DFT results

Calculations on InGaAsSb (P3m1, no. 156) with AM05 yield a density of states within about 0.2 eV of the Fermi level of 0.099 states/eV per atom.
Calculations on IrCu (R-3m, no. 166) with LDA (VWN) yield a density of states within about 0.2 eV of the Fermi level of 1.174 states/eV per atom and a mean Fermi velocity of 3.705 10⁵ m/s.
Calculations on the (110) face of CsCl-type CaCd (10.7 Å thick film) with PBEsol (remark: doubtful) yield a density of states within about 0.2 eV of the Fermi level of 0.784 states/eV per atom.
Calculations on Ru with LDA+SOC yield a density of states within about 0.2 eV of the Fermi level of 0.835 states/eV per atom and a mean Fermi velocity of 6.291 10⁵ m/s.
Calculations on the (100) face of PdNiSi$_2$ (Pmn2$_1$, no. 31) (5.1 Å thick film) with PBEsol (remark: doubtful) yield a density of states within about 0.2 eV of the Fermi level of 0.388 states/eV per atom.
With r²SCAN, we obtain for the (110) face of bcc Ta (13.9 Å thick film) a density of states within about 0.2 eV of the Fermi level of 1.174 states/eV per atom.
With LDA, we obtain for the (10-10) face of VTaC$_2$ (R-3m, no. 166) (3.5 Å thick film) a density of states within about 0.2 eV of the Fermi level of 0.587 states/eV per atom.
Calculations on the (110) face of CoNiAl$_2$ (P4/mmm, no. 123) (8.0 Å thick film) with WC yield a density of states within about 0.2 eV of the Fermi level of 0.608 states/eV per atom.